Q: What does HSEsol give for Ti6CuGa2 (P-62m, no. 189)?
A: The calculated band gap is 0.0 eV.

Q: What does DFT-HSE06 give for the (11-20) surface plane of ZnSn2Bi (R3m, no. 160) (6.5 Å thick film)?
A: The calculated band gap is 0.0 eV.

Q: What does DFT (LDA) give for a nanosheet of Hf2TiSe6 (P-31m, no. 162) (1-layer-thick film) (remark: doubtful: the gap is so narrow that the bands may be crossed or inverted)?
A: The calculated band gap is 0.1 eV.

Q: What does SCAN+rVV10 give for ordered Cu2Si0.5Ge0.5 (Imma, no. 74)?
A: The calculated band gap is 0.0 eV.

Q: What does DFT-HSE06 give for the (11-20) surface plane of CaVGe3 (P63/mmc, no. 194) (6.1 Å thick film)?
A: The calculated band gap is 0.0 eV.

Q: What does DFT-HSE06 give for the (001) surface plane of FrAlPo2 (C2/c, no. 15) (12.3 Å thick film)?
A: The calculated band gap is 2.3 eV.

Q: What does optB88-vdW give for the (110) surface plane of WAu (Pm-3m, no. 221) (9.0 Å thick film)?
A: The calculated band gap is 0.0 eV.

Task: estimate the DFT-HSE06 result for Cs2KRbHg2Te2 (P4222, no. 93).
Answer: calculated band gap 2.4 eV

Q: What does N12-SX give for a nanosheet of PtNiS4 (P2/m, no. 10) (1-layer-thick film)?
A: The calculated band gap is 1.5 eV.

Q: What does HSE12+SOC give for a (100) film of SrAuP (about 8 Å thick (on the ordered crystal's own axes), with Hg for the outermost Au)?
A: The calculated band gap is 0.0 eV.

Q: What does DFT-HSE06 give for Sc2WBiO8 (Cmmm, no. 65)?
A: The calculated band gap is 0.0 eV.

Q: What does DFT-PBEsol give for KRb3AuBr2Cl (Pm)?
A: The calculated band gap is 3.4 eV.